At the r2SCAN level, La2CuZn3Ge4 (space group P-4m2) shows a nearest neighbours (Zn–Ge) of 2.44 Å, a nearest neighbours (Cu–Ge) of 2.55 Å and a nearest neighbours (La–Ge) of 3.31 Å.

According to r2SCAN, Sc2RhAu (space group P4/mmm) has a wavelength (dip in reflectance) of 470 nm and a reflectance (dip in reflectance) of 27 %.

At the r2SCAN level, Hf3Pt2Si3 (space group #63) shows a permittivity at 633 nm (ε1) of 6.6 and a permittivity at 633 nm (ε2) of 19.

According to r2SCAN+rVV10, LiBaUTe3 (space group #63) has a states at the Fermi level of 0.038 per eV per atom.